| formula | space group | case | functional | result | observed |
|---|---|---|---|---|---|
| fluorite CdF2 | Fm-3m | -2.25% uniaxial strain along [111], other dimensions held | GGA-PBEsol | energy difference ΔE with respect to the unstrained lattice 3.646 meV per atom; uniaxial stress (+ tensile, − compressive) -3.393 GPa | - |
| beta-TiAl₂O₅ | - | - | r²SCAN | ΔHf -3.30 eV per atom | formation enthalpy = -2607.1 kJ/mol (rhomb, 298 K) |